DFT results

r²SCAN+rVV10//rev-vdW-DF2 run on *CH3Br → *CH3 + *Br on t-MoSi2(112) (tetragonal phase, Si-terminated) (remark: the same calculation in rev-vdW-DF2 missed its lab check) finished: activation barrier from the adsorbed reactant = 0.62 eV, energy of the transition state relative to the gas-phase reactant = 0.14 eV
optB88-vdW//rev-vdW-DF2 run on elementary step cyclo-C5* → CCCCC* on the Mo(321) surface, ring-C5: a ring of bare carbon atoms (remark: the same calculation in rev-vdW-DF2 missed its lab check) finished: activation barrier from the adsorbed reactant = 0.36 eV
RPBE//rev-vdW-DF2 run on the reaction cyclo[C(CHC)CCCHCH]* → cyclo[CCCCHCH]* + CHC* on Ru(10-15) finished: activation barrier from the adsorbed reactant = 1.13 eV
rev-vdW-DF2 run on the reaction RhH* → Rh* + H* on Rh(111) (remark: this method missed its lab check) finished: activation barrier from the adsorbed reactant = 0.23 eV